{"formula": "SiO2 (amorphous, dried, strained and exposed Si, free OH: 1.4/nm²)", "case": "N atom (bonded to 2 C and Sn, and to Si of the surface; one of 2 alike) of intact adsorbed Sn(NMe2)4, 0.69 nm⁻² coverage", "xc": "PBEsol ΔSCF on r2SCAN+rVV10 geometries", "remark": "its lab check passed, but had no case like this; one small patch, and a learned potential made the glass; the surface is metastable, as it has a lower form", "N 1s core ionization energy (relative to the vacuum level of the surface with no adsorbate, calibrated using one experimental peak) [eV]": 405.17}
{"formula": "zinc-blende gallium(III) arsenide", "case": "arsenic vacancy paired with carbon replacing arsenic, charge +1, spin 1/2, about Cs symmetry, nucleus: Ga with 3 As at 2.44 to 2.45 Å, with the most spin", "xc": "PBEsol on HSE06 geometries", "remark": "this charge is never the stable one", "local spin population from Voronoi analysis [electrons]": 0.308}
{"formula": "perovskite SrZrO3 with 1 Al and 1 Ta both substituting for Zr per 8 formula units", "case": "lowest-energy arrangement found, stress-free, space group P-1, pseudocubic axes with a ≤ b ≤ c, single domain at 0 K, clamped strain", "xc": "LDA", "remark": "the same calculation in r2SCAN+rVV10 missed its lab check", "isotropic average of the static dielectric tensor": 46.3, "static relative permittivity along the a axis": 42.6, "static relative permittivity along the b axis": 47.8, "c-axis static dielectric constant": 48.6}
{"formula": "unsupported 4-cation-layer (010) slab cleaved from ferroelectric o-Hf0.5Zr0.5O2 (Pca21)", "case": "[001] polar axis, Hf and Zr on alternating atomic planes, pristine surfaces", "xc": "PBEsol on r2SCAN+rVV10 geometries", "remark": "not checked against measurements; it may have no barrier to the lower form; only metastable", "surface energy σ (mean of both faces) [J/m^2]": 1.79, "energy measured from that of the bulk P21/c monoclinic structure [meV per cation]": 796.3, "abs. face-to-face vacuum-level offset [eV]": 0.00}
{"formula": "solid Cr(py)(CO)3", "case": "molecular crystal, space group P21/c, 4 formula units per primitive cell", "xc": "PBE0-D4//rev-vdW-DF2", "remark": "the same calculation in rev-vdW-DF2 missed its lab check on differences between like compounds; melting and decomposition are ignored; this method overstates metal-organics' vapor pressures, on average over tenfold", "log10 vapour pressure (Pa) at 25 °C": -0.4, "log10 vapour pressure (Pa) at 75 °C": 2.0, "log10 vapour pressure (Pa) at 125 °C": 3.7, "T_subl at p_sat = 1 Torr [K]": 352}
{"formula": "one In adatom on free-standing monolayer 1H-MoS2 with two S vacancies, one per face at the closest possible separation, under 2% biaxial tensile strain", "xc": "r2SCAN+rVV10", "remark": "not checked against measurements", "penetration barrier through the sheet from the landing site [eV]": 2.82}
{"formula": "Cu diffusion along the coherent interface of Al(111) with Ti-terminated TiN(111)", "case": "domain-matched at 1:1 surface unit cells, 0° twist, TiN carrying strains of -5.6% and -5.6%", "xc": "GGA-PBEsol", "remark": "the same calculation in r2SCAN missed its lab check; an idealized interface", "vacancy-mediated migration barrier of substitutional Cu on Al sites along [-101], as an Cu–vacancy pair [eV]": 0.48, "vacancy-mediated migration barrier of substitutional Cu on Al sites along [1-21], as an Cu–vacancy pair [eV]": 0.48}
{"formula": "vacancy on the Ga site near the interface of Al2O3 and As-terminated In0.5Ga0.5As (001)", "case": "8.3 Å into the In0.5Ga0.5As from interface 1, the upper As-terminated (001) face of In0.5Ga0.5As against Al2O3, site bonded to 4 As", "xc": "HSE06", "remark": "one site in one model; one charge is only metastable; the defect moves or rebonds away from this site; not converged with the cell's size; a broken-symmetry spin state; this method missed its lab check", "ε(0/-1) − E_VBM, In0.5Ga0.5As [eV]": 0.75, "energy from the 0/-1 defect transition level up to the In0.5Ga0.5As CBM [eV]": -0.23, "defect level (0/-1) above EV of a-Al2O3 [eV]": 4.81, "CTL (0/-1) depth below the a-Al2O3 CBM [eV]": 0.63}
{"formula": "polar orthorhombic (Pca21) Hf0.5Zr0.5O2 with Zn on 3.12% of the cation sites and W on 3.12% of the cation sites", "case": "stress-free, one quasi-random Hf15Zr15ZnWO64 cell, uniform polarization reversal through the tetragonal structure", "xc": "GGA-PBEsol", "remark": "not checked against measurements; the tetragonal structure is no minimum here, so the path may pass by others", "ΔEsw (switching barrier) [meV per formula unit]": 50.9, "ΔE(reversed − initial), same dopant site occupancy [meV per formula unit]": 0.0, "c-axis spontaneous polarization, half the polarization change on switching [μC/cm2]": 53.5}
{"formula": "aqueous-phase silicon–nitrogen bond hydrolysis assisted by H3PO4 in silicon nitride modeled as the Si(NHSiH3)2(NH2)-NHSiH3 cluster", "case": "associative pathway, 3 additional explicit waters, etchant concentration 1 mol/L", "xc": "ωB97M-V/C-PCM//B3LYP-D4", "remark": "this method missed its lab check; another of the molecules may react from a side branch more easily; ωB97M-V's Si-N barriers are far below those from measured etch rates", "largest free energy barrier at 25 °C measured from the reactants or any preceding minimum [kJ/mol]": 43.2, "log10 of the Eyring rate constant per bond (s⁻¹) at 25 °C and 1 M etchant": 5.2}
{"formula": "bare Co(0001)", "case": "O atom (bonded to 2 O) of intact adsorbed O3, coverage 1.19 per nm²", "xc": "RPBE ΔSCF on r2SCAN+rVV10 geometries", "remark": "at best metastable, as a reacted form is lower", "O 1s core-level binding energy relative to EF (calibrated against one experimental peak) [eV]": 532.64}
{"formula": "the product complex of the gas-phase protolysis Co(CH2CHCH2)(CO)3 + (CH3)3CNH2 → Co((CH3)3CNH)(CO)3 + CH3CHCH2", "case": "singlet", "xc": "ωB97M-V//ωB97X-D3(BJ) (ωB97X-V for some structures)", "remark": "not checked against measurements", "ΔH_298 with respect to the isolated reactants [kJ/mol]": 58.0}
{"formula": "substrate-free (11-20) slab of 8 cation planes cut from hexagonal La2O3 (space group P-3m1)", "case": "indexed with a = 3.9 Å, b = 3.9 Å, c = 6.1 Å, coverage of 4 H2O per 41 Å² on each surface", "xc": "r2SCAN+rVV10", "remark": "this method missed its lab check", "surface energy σ (mean of both faces, relative to the crystal and free H2O at 0 K) [J/m^2]": -0.79, "total-energy change on adsorption per H2O added to the pristine slab (negative if stabilizing) [eV]": -1.361}
{"formula": "intermediate in the gas-phase exchange of ligands between WH(O)2Cl and BH3 to give WH2(O)2 and BH2Cl", "case": "singlet state, old and new bonds both present", "xc": "ωB97X-D3(BJ)", "r(W–Cl) of the scissile bond [Å]": 2.43, "W-Cl MBO (bond broken on reaction)": 0.59, "r(B–H) of the scissile bond [Å]": 1.24, "B-H MBO (bond broken on reaction)": 0.78, "d(W–H) for the bond formed by the reaction [Å]": 2.19, "Mayer bond order (MBO) of the W–H bond created during the reaction": 0.17}
{"formula": "wet-etch step in which HF in water breaks the Ga-P bond of the GaP cluster model Ga(OH)2(H2O)-PH2", "case": "with 3 extra water molecules treated explicitly, 1 mol L⁻¹ etchant, direct pathway involving no adduct", "xc": "ωB97M-V/SMD//B3LYP-D4", "remark": "this method missed its lab check; the change with temperature is unreliable; the metal has fewer neighbors than in many solids, so may react far more easily than its film; the metal may hold too few waters; ωB97M-V's barriers on metals are below measured ones", "Δ‡G at 80 °C (greatest increase from the reactants or any preceding local minimum, counting those off the path) [kJ/mol]": 75.3, "log10 of the Eyring rate constant per bond (s⁻¹) at 80 °C and 1 M etchant": 1.7}
{"formula": "trimolybdenum silicide", "sg": "Pm-3n", "case": "phosphorus interstitial, energetically most favorable site, P supplied by PH3 precursor, H2 given off", "xc": "RPBE on rescaled r2SCAN geometries", "remark": "not checked against measurements", "solution energy E_sol excluding zero-point energy [eV]": 5.14, "zero-point-corrected dissolution energy (zero-point term from r²SCAN) [eV]": 4.99}